DFT results

Calculations on ZrTi5Al3 in No. 187 with PBEsol yield a V/N of 16.8 Å^3/atom.